At the r2SCAN level, vacancy-mediated migration of beryllium in rhodium silicide RhSi [Pnma, no. 62] (substitutional on the Si site, paired with a Si vacancy, b < a < c setting) (remark: not checked against measurements) shows a solute-vacancy binding energy (positive if they attract) of 0.09 eV.
At the optB86b-vdW on r²SCAN geometries level, vacancy-mediated migration of vanadium in RhAl intermetallic [Pm-3m, no. 221] (Al-site substitutional–vacancy pair, vacancy also on the Al site) (remark: not checked against measurements) shows a solute-vacancy binding energy (positive if they attract) of 0.03 eV.
According to PBEsol on r²SCAN geometries, vacancy-mediated migration of platinum in molybdenum phosphide MoP [P-6m2, no. 187] (P-site substitutional–vacancy pair, vacancy also on the P site) (remark: not checked against measurements) has a solute-vacancy binding energy (positive if they attract) of 0.14 eV.
According to PBEsol on r²SCAN geometries, vacancy-mediated migration of palladium in iridium silicide IrSi [Pnma, no. 62] (substitutional on the Si site, paired with a Si vacancy, b < a < c setting) (remark: not checked against measurements) has a solute-vacancy binding energy (positive if they attract) of 0.33 eV.
According to PBEsol on r²SCAN geometries, vacancy-mediated migration of indium in titanium silicide TiSi [Pnma, no. 62] (substituting for Si, with an Si vacancy partner, cell setting b < c < a) (remark: not checked against measurements) has a solute-vacancy binding energy (positive if they attract) of 0.30 eV.
At the r2SCAN level, Cr migration by the vacancy mechanism in TiB2 [P6/mmm] (on Ti's site, paired with a vacancy of Ti) (remark: not checked against measurements; may not be converged with the cell's size) shows a solute-vacancy binding energy (positive if they attract) of 0.36 eV.
At the PBEsol on r²SCAN geometries level, vacancy-mediated migration of tin in niobium nitride NbN [P-6m2, no. 187] (Nb-site substitutional–vacancy pair, vacancy also on the Nb site) (remark: not checked against measurements) shows a solute-vacancy binding energy (positive if they attract) of 0.35 eV.
At the r2SCAN level, Be migration by the vacancy mechanism in RuAl [Pm-3m] (on Al's site, paired with a vacancy of Al) (remark: not checked against measurements; the vacancy wasn't relaxed in its final electronic state; in the lowest pair an atom of Ru has filled the Al vacancy and left its own site empty) shows a solute-vacancy binding energy (positive if they attract) of 0.05 eV.
According to PBEsol on r²SCAN geometries, vacancy-mediated migration of iridium in hafnium nitride HfN [Fm-3m, no. 225] (Hf-site substitutional–vacancy pair, vacancy also on the Hf site) (remark: not checked against measurements) has a solute-vacancy binding energy (positive if they attract) of 0.09 eV.
At the RPBE on r²SCAN geometries level, vacancy-mediated migration of iridium in PtAl2 intermetallic [Fm-3m, no. 225] (Al-site substitutional–vacancy pair, vacancy also on the Al site) (remark: not checked against measurements) shows a solute-vacancy binding energy (positive if they attract) of 1.00 eV.
At the r2SCAN level, vacancy-mediated migration of platinum in niobium boride NbB2 [P6/mmm, no. 191] (Nb-site substitutional–vacancy pair, vacancy also on the Nb site) (remark: not checked against measurements; the ideal crystal is unstable in this method) shows a solute-vacancy binding energy (positive if they attract) of 0.57 eV.
According to optB86b-vdW on r²SCAN geometries, vacancy-mediated migration of sodium in titanium aluminum nitride Ti2AlN [P6_3/mmc, no. 194] (Al-site substitutional–vacancy pair, vacancy also on the Al site) (remark: not checked against measurements) has a solute-vacancy binding energy (positive if they attract) of -0.05 eV.
According to PBEsol on r²SCAN geometries, vacancy-mediated migration of iron in tantalum silicide TaSi2 [P6_222, no. 180] (Ta-site substitutional–vacancy pair, vacancy also on the Ta site) (remark: not checked against measurements) has a solute-vacancy binding energy (positive if they attract) of 0.23 eV.
At the r2SCAN level, vacancy-mediated migration of zinc in RuTi intermetallic [Pm-3m, no. 221] (Ru-site substitutional–vacancy pair, vacancy also on the Ru site) (remark: not checked against measurements) shows a solute-vacancy binding energy (positive if they attract) of 0.05 eV.
According to r2SCAN, vacancy-mediated migration of antimony in zirconium silicide ZrSi2 [Cmcm, no. 63] (replacing Si, paired with a vacancy on the Si sublattice, axis lengths c < a < b) (remark: not checked against measurements) has a solute-vacancy binding energy (positive if they attract) of 0.21 eV.
At the PBEsol on r²SCAN geometries level, vacancy-mediated migration of hafnium in titanium nitride Ti2N [P4_2/mnm, no. 136] (Ti-site substitutional–vacancy pair, vacancy also on the Ti site) (remark: not checked against measurements) shows a solute-vacancy binding energy (positive if they attract) of 0.17 eV.
According to optB86b-vdW on r²SCAN geometries, vacancy-mediated migration of calcium in tantalum nitride TaN [P-62m, no. 189] (Ta-site substitutional–vacancy pair, vacancy also on the Ta site) (remark: not checked against measurements; may not be converged with the cell's size) has a solute-vacancy binding energy (positive if they attract) of -0.45 eV.
At the PBEsol on r²SCAN geometries level, vacancy-mediated migration of bismuth in niobium carbide NbC [Fm-3m, no. 225] (C-site substitutional–vacancy pair, vacancy also on the C site) (remark: not checked against measurements; the ideal crystal is unstable in this method) shows a solute-vacancy binding energy (positive if they attract) of 0.05 eV.
At the PBEsol on r²SCAN geometries level, vacancy-mediated migration of scandium in titanium silicide TiSi2 [Cmcm, no. 63] (on the Ti site, paired with a V_Ti, axes a < c < b) (remark: not checked against measurements) shows a solute-vacancy binding energy (positive if they attract) of 0.03 eV.
According to r2SCAN, vacancy-mediated migration of bismuth in tantalum carbide TaC [Fm-3m, no. 225] (C-site substitutional–vacancy pair, vacancy also on the C site) (remark: not checked against measurements; may not be converged with the cell's size) has a solute-vacancy binding energy (positive if they attract) of 0.52 eV.
According to r2SCAN, vacancy-mediated migration of hafnium in NiAl intermetallic [Pm-3m, no. 221] (initial configuration Hf on Ni site plus V(Ni), ground-state pair has Hf shifted to the Al site) (remark: not checked against measurements; the host rearranges differently round the pair and the lone vacancy) has a solute-vacancy binding energy (positive if they attract) of 0.43 eV.
According to PBEsol on r²SCAN geometries, vacancy-mediated migration of gold in niobium silicide NbSi2 [P6_222, no. 180] (Nb-site substitutional–vacancy pair, vacancy also on the Nb site) (remark: not checked against measurements) has a solute-vacancy binding energy (positive if they attract) of 0.28 eV.
At the optB86b-vdW on r²SCAN geometries level, vacancy-mediated migration of tin in vanadium nitride V2N [P-31m, no. 162] (replacing vanadium, with a vanadium-site vacancy as its partner) (remark: not checked against measurements; the host rearranges differently round the pair and the lone vacancy) shows a solute-vacancy binding energy (positive if they attract) of 1.47 eV.
At the optB86b-vdW on r²SCAN geometries level, Pd migration by the vacancy mechanism in IrAl [Pm-3m] (on Al's site, paired with a vacancy of Al) (remark: not checked against measurements; may not be converged with the cell's size) shows a solute-vacancy binding energy (positive if they attract) of -0.34 eV.